formula	symmetry	system	method	result
PbCd2SSe2	P-3m1	+2.4% biaxial strain in the (0001) plane	WC	strain energy E_s 7.887 meV atom⁻¹; avg. in-plane stress (+ = tension) 2.176 GPa
cubic BaTiO3	Pm-3m	-2% biaxial strain in the (111) plane	rigid-ion Morse (force field)	strain energy E_s 12.80 meV atom⁻¹; avg. in-plane stress (+ = tension) -8.298 GPa
B1 In1 Sb2	No. 156	+1.6% (11-20) biaxial strain	MACE-MPA-0 (machine-learned potential)	strain energy E_s 3.413 meV atom⁻¹; avg. in-plane stress (+ = tension) 1.259 GPa
Nb1 P1	No. 109	-1.6% (100) biaxial strain	DFT-PBE	strain energy E_s 7.736 meV atom⁻¹; avg. in-plane stress (+ = tension) -4.778 GPa
tetrataenite (NiFe)	-	ε_biax = +3% in the (110) plane, all other strains zero	MEAM (force field)	strain energy E_s 23.21 meV atom⁻¹; avg. in-plane stress (+ = tension) 10.01 GPa
Al2 N1 P1	No. 160	uniaxial strain ε = +0.5% along [11-20]	PBE+D3(BJ)	strain energy E_s 0.117 meV atom⁻¹; applied uniaxial stress (σ > 0 for tension) 0.600 GPa
MgZn3O4	Amm2	-2.4% uniaxial strain along [010]	vdW-DF-cx	strain energy E_s 2.132 meV atom⁻¹; applied uniaxial stress (σ > 0 for tension) -2.404 GPa
Cs2Sn2Br3I3	Cmmm	-1.5% uniaxial strain along [100], other dimensions held	SevenNet-l3i5+D3(BJ) (machine-learned potential)	strain energy E_s 1.327 meV atom⁻¹; applied uniaxial stress (σ > 0 for tension) -0.688 GPa
TaWSe4	C2/m	+1% uniaxial strain along [001]	PBE+D3(BJ)	strain energy E_s 0.936 meV atom⁻¹; applied uniaxial stress (σ > 0 for tension) 1.545 GPa
Ca6 Ge1 O2 Si1	No. 44	uniaxial strain ε = +2.4% along [100]	DFT-PBE	strain energy E_s 4.037 meV atom⁻¹; applied uniaxial stress (σ > 0 for tension) 2.598 GPa
Cu6 Ir3 Pt1	No. 187	-2.4% (0001) biaxial strain	PET-OMAD-S (machine-learned potential)	strain energy E_s 23.45 meV atom⁻¹; avg. in-plane stress (+ = tension) -13.04 GPa
Ge1 Sb2 Se4	-	2D form, -0.75% in-plane biaxial strain	rev-vdW-DF2	strain energy E_s 0.900 meV atom⁻¹; mean in-plane 2D stress (positive = tensile) -0.952 N/m
ordered Ga0.875Al0.125As	No. 8	+2% (100) biaxial strain	PET-OMAD-S (machine-learned potential)	strain energy E_s 7.870 meV atom⁻¹; avg. in-plane stress (+ = tension) 2.677 GPa
B20 RuGe	P213	-1.5% biaxial strain in the (001) plane	DFT-PBEsol	strain energy E_s 5.366 meV atom⁻¹; avg. in-plane stress (+ = tension) -3.931 GPa
Bi1 Pd1	No. 36	+1.6% (100) biaxial strain	SevenNet-l3i5 (machine-learned potential)	strain energy E_s 1.720 meV atom⁻¹; avg. in-plane stress (+ = tension) 0.783 GPa
Cd2STe	P3m1	+1.5% biaxial strain in the (0001) plane	MACE-MPA-0 (machine-learned potential)	strain energy E_s 2.860 meV atom⁻¹; avg. in-plane stress (+ = tension) 0.957 GPa
perovskite RbMnF3	-	-4.5% (001) biaxial strain	PET-OMat-S+D3(BJ) (machine-learned potential)	strain energy E_s 28.54 meV atom⁻¹; avg. in-plane stress (+ = tension) -7.136 GPa
Br2Cl3F3	Cm	-3.6% uniaxial strain along [010], other dimensions held	PET-MAD-S 1.6+D3(BJ) (machine-learned potential)	strain energy E_s 1.861 meV atom⁻¹; applied uniaxial stress (σ > 0 for tension) -0.837 GPa
Sr4CuCoN4	C2/m	+1% biaxial strain in the (001) plane, other dimensions held	DFT-PBEsol	strain energy E_s 1.738 meV atom⁻¹
ordered GaTe0.25Se0.75	No. 156	uniaxial strain ε = -2.25% along [1-100]	PBE+D3(BJ)	strain energy E_s 3.575 meV atom⁻¹; applied uniaxial stress (σ > 0 for tension) -1.857 GPa
N6 Nb3 Ta2 V1	No. 156	uniaxial strain ε = +3% along [1-100]	rSCAN	strain energy E_s 15.63 meV atom⁻¹; applied uniaxial stress (σ > 0 for tension) 16.03 GPa
Se1 Te1 V1	-	2D form, uniaxial strain of +3% parallel to the shortest primitive vector, no Poisson relaxation	PET-OMat-S+D3(BJ) (machine-learned potential)	strain energy E_s 5.495 meV atom⁻¹; uniaxial membrane stress (negative in compression) 1.741 N/m
Cd1 Mg3 S3 Se3 Zn2	No. 157	uniaxial strain ε = +2.4% along [0001]	PET-OMAD-S (machine-learned potential)	strain energy E_s 2.693 meV atom⁻¹; applied uniaxial stress (σ > 0 for tension) 1.612 GPa
FeCo4	C2/m	+3% uniaxial strain along [100]	MEAM (force field)	strain energy E_s 8.327 meV atom⁻¹; applied uniaxial stress (σ > 0 for tension) 7.433 GPa